Calculated properties

Within DD-PBE0 on HSE06 geometries, a Re atom occupying an Al lattice site in α-aluminium oxide (charge -1, spin 1/2, about C1 symmetry, nucleus: Re with 6 O at 2.08 to 2.13 Å, part of the defect and with the most spin) (remark: transition-metal guests' couplings missed their lab check; the orbital term is left out, and may be large) is found to have an axial ¹⁸⁷Re hyperfine coupling b (A∥ = a + 2b) of -231 MHz.
Within hybrid DFT (HSE06), a Re atom occupying a Si lattice site in β-trisilicon tetranitride (charge +2, spin 1/2, about Cs symmetry, nucleus: Re with 4 N at 1.84 to 1.87 Å, part of the defect and with the most spin) (remark: transition-metal guests' couplings missed their lab check; the orbital term is left out, and may be large) is found to have an axial ¹⁸⁷Re hyperfine coupling b (A∥ = a + 2b) of 196 MHz.